First-principles data

PdCs2Br3Cl in Amm2 by HSE06 -> calculated band-gap energy 2.86 eV
CeBr8 (cerium bromide) in C2/c by HSE06 -> calculated band-gap energy 1.58 eV
RbKCd3O4 in Cm by HSE06 -> calculated band-gap energy 1.74 eV
BaPuP2O8 in C2/m by HSE06 -> calculated band-gap energy 3.06 eV
Li5Ni3Ti2O10 (lithium nickel titanium oxide) in P-1 by HSE06 -> calculated band-gap energy 1.90 eV
calcium metaborate (CaB2O4) in Pbcn by HSE06 -> calculated band-gap energy 7.13 eV
BaSrAs2 (barium strontium arsenide) in P-62m by HSE06 -> calculated band-gap energy 0.66 eV
Bi2EuO4At in P4/mmm by HSE06 -> calculated band-gap energy 1.15 eV